SrPd₂Al₂ in P4/nmm by DFT (r2SCAN) (remark: metallic, and in good metals electrons carry most of the heat) -> K/μ 3.56, compressional wave velocity 4.48 km s⁻¹, S-wave velocity V_S 2.03 km s⁻¹, average elastic wave velocity v_m 2.29 km s⁻¹, Debye temperature θ_D 251 K, theoretical minimum κ_L 0.64 W/(m K)
RbLuZnO3 in Cmcm by DFT (r2SCAN) -> energy separation between the two highest valence bands 0.00 eV
Cs₂KAt₃ in P-3m1 by r2SCAN+rVV10 -> V/N 55.1 Å³/atom
NaRuO3 in R-3 by r2SCAN shifted to the HSE06 gap -> calculated offset of the absorption onset above the band gap 0.07 eV, photon energy at which the direct absorption coefficient reaches 10 μm⁻¹ 2.73 eV, 589 nm absorption coefficient due to k-conserving transitions 0.00 per μm, maximum theoretical PV efficiency for a 0.5-micrometer-thick absorber (direct absorption only) 14.5 %
ordered Ga₀.₃₇₅Al₀.₆₂₅ in Fmmm by DFT (r2SCAN) -> 11 component of the elastic stiffness tensor in Voigt notation 103 GPa, 12 component of the elastic stiffness tensor in Voigt notation 65.7 GPa, 13 component of the elastic stiffness tensor in Voigt notation 59.2 GPa, 22 component of the elastic stiffness tensor in Voigt notation 110 GPa, 23 component of the elastic stiffness tensor in Voigt notation 70.9 GPa, 33 component of the elastic stiffness tensor in Voigt notation 103 GPa
Ta₂V₁₁ in R-3m by DFT (r2SCAN) -> electronic DOS at the Fermi energy 0.85 per eV per atom
Rh₃Se₄ in P-1 by DFT (r2SCAN) -> electronic DOS at the Fermi energy 0.45 per eV per atom
C2H12Cl6N6Sn in C2/c by r2SCAN+rVV10 -> tin 5s occupation number per atom 1.1, Sn 5s-band center vs. VBM (occupied states) -8.02 eV, tin 5p occupation number per atom 1.1, Sn 5p-band center vs. VBM (occupied states) -3.29 eV, carbon 2p occupation number per atom 1.8, C 2p-band center vs. VBM (occupied states) -6.05 eV
RbCrOsO₆ in P312 by DFT (r2SCAN) -> density-of-states mass of conduction electrons 13 m_e, effective density of states in the conduction band at 300 K 1.2e+21 per cm³, CB1–CB2 separation within the CBM spin channel 0.01 eV, effective mass of a hole (m*_h) 3.0 m_e, density of states effective mass of holes 6.4 m_e, N_v at 300 K 4e+20 per cm³
MgIrSn in F-43m by DFT (r2SCAN) -> real part of the dielectric function at 633 nm -8.9, ε_2 at 633 nm 13
La₂Cu₄AgGe₃ in P-4m2 by DFT (r2SCAN) -> V/N 18.4 Å³/atom
MnCrNbTe₄ in Cm by DFT (r2SCAN) -> 46 component of the elastic stiffness tensor in Voigt notation 4.9 GPa
Pd₆As in P4/mmm by DFT (r2SCAN) -> average Bader charge of Pd -0.05 e, average Bader charge of As 0.30 e
Sc₃Ag₂Sn in Cmmm by DFT (r2SCAN) -> Sc–Ag nearest-neighbor distance 2.94 Å, Sc–Sn nearest-neighbor distance 3.00 Å
C-type samaria by DFT (r2SCAN) -> density-of-states mass of conduction electrons 0.53 m_e, effective density of states in the conduction band at 300 K 9.8e+18 per cm³, ΔE to next CB 0.50 eV, effective mass of a hole (m*_h) 5.5 m_e, density of states effective mass of holes 13 m_e, N_v at 300 K 1.2e+21 per cm³
Si₆O₇Cl₁₀ in P2₁/m by r2SCAN+rVV10 -> average Bader charge of Si 3.25 e, average Bader charge of O -1.68 e, average Bader charge of Cl -0.77 e